Computed values

| Formula | System | Method | Remark | Result |
|---|---|---|---|---|
| amorphous SiO2 with 4.1 OH per nm² | Nb atom (bonded to 5 Cl, and to O of the surface) of intact adsorbed NbCl5, coverage 0.69 per nm² | r2SCAN ΔSCF on r2SCAN+rVV10 geometries | its lab check passed, but had no case like this; one small patch, and a learned potential made the glass; the surface is metastable, as it has a lower form; its calibration, in a metal, may not carry over; less sure for a transition metal in a compound | Nb 3d5/2 binding energy (referenced to the vacuum level of the adsorbate-free surface, calibrated to one measured line) 213.80 eV |
| bare Rh(111) | Nb atom (bonded to 5 Cl, and to 3 Rh of the surface) of intact adsorbed NbCl5, coverage 1.01 per nm² | r2SCAN ΔSCF on r2SCAN+rVV10 geometries | its lab check passed, but had no case like this; its calibration, in a metal, may not carry over; at best metastable, as a reacted form is lower; less sure for a transition metal in a compound | Nb 3d5/2 core-level binding energy (CLBE, Fermi-level reference, aligned to one measured peak) 204.62 eV |